ruthenium lead oxide RuPb3O6 in Cmc2_1, orthorhombic, neutral vacancy on the oxygen sublattice (site 1 of 4), supercell of 40 atoms; PBEsol+DMFT; maximum PM-phase persistent d-shell moment: 1.687 μB; largest instantaneous d-shell magnetic moment: 2.146 μB
2H-CuYO2 in P6_3/mmc, hexagonal, (11-20) facet, 8.8 Å thick film; PBEsol; ionization potential: 3.71 eV
intermetallic CrMn2Co in P4/mmm, tetragonal, neutral antisite chromium on the cobalt sublattice, supercell of 32 atoms; r2SCAN (remark: doubtful); maximum atomic displacement in the host lattice: 0.089 Å
double perovskite TaAlCa2O6, (010) facet, 5.4 Å thick film; r2SCAN+rVV10; ionization potential: 5.23 eV
calcium tungsten nitride Ca2W2N5 in C2/m, monoclinic; rMS-RPBEl (remark: doubtful: it includes the strain energy of another functional's geometry); ΔH_f: -0.56 eV per atom
intermetallic Ti3Mo2Pt in Cmmm, orthorhombic, (010) facet, 19.9 Å thick film; r2SCAN+SOC; density of states N(E) averaged over approximately E_F ± 0.2 eV: 0.927 states/eV per atom
ZnTa2O6 in Imm2, (100) surface, 11.3 Å film; r2SCAN; electron affinity: 3.10 eV
actinium copper oxide Ac2Cu2O5 in C2/m, monoclinic; PBEsol; bulk modulus K: 119 GPa
Zn3Se2Te in Imm2, orthorhombic; HSE06; computed maximum bandgap in the neighbourhood of the Fermi energy: 2.060 eV; computed energy gap between occupied and unoccupied states: 2.060 eV
La3In2 in Immm; MACE-MPA-0 (machine-learned potential); isotropic shear modulus μ (Hill approximation): 18.78 GPa; modulus of elasticity (Hill average): 48.39 GPa; ν_VRH: 0.288; aggregate compressional wave velocity V_P: 3.086 km s⁻¹; polycrystalline shear wave velocity: 1.683 km s⁻¹; Debye temperature Θ_D from the average sound velocity: 175.3 K
intermetallic CaGa3Al in I4mm, tetragonal; LDA+SOC; density of states N(E) averaged over approximately E_F ± 0.2 eV: 0.204 states/eV per atom
AlB2-type NbB2 in P6/mmm, Pd substituting for Nb, 1 in 8; OFR2 (remark: doubtful: it includes the strain energy of another functional's geometry); energy of substitution: 3.21 eV